DFT results

Crystal & Space group & System & Functional & Theoretical band gap [eV] & measured \\
\hline
Bi4SeTe5 & - & sheet, +1.2% uniaxial strain in its plane, at right angles to a shortest lattice vector & DFT-PBEsol & 0.7 & - \\
Cd$_3$STe$_2$ & I$\bar{4}$m2 & -1% equibiaxial strain in (100) & DFT-PBE & 0.5 & - \\
AlB$_2$N$_3$ & Cm & -1.2% equibiaxial strain in (001) & DFT (LDA) & 3.0 & - \\
AlF$_3$ & Pm$\bar{3}$m & -1.5% uniaxial deformation along [001] & GW (G0W0@LDA) & 12.5 & unstrained AlF3 (R-3c): band gap = 11.0 eV (approximate value) \\
SSeZr & P$\bar{3}$m1 & - & r2SCAN+rVV10 & 0.5 & band gap = 1.46 eV (single crystal, n-type, approximate) \\
Al$_5$CoCu$_3$ & P2/m & - & PW91 & 0.0 & - \\
BaSrZrSnO6 & F-43m & +2% biaxial strain in the (001) plane & DFT-HSE06 & 6.1 & - \\
TiW$_3$ & P2/m & +1.5% uniaxial deformation along [001], cell otherwise fixed & DFT-PBE & 0.0 & - \\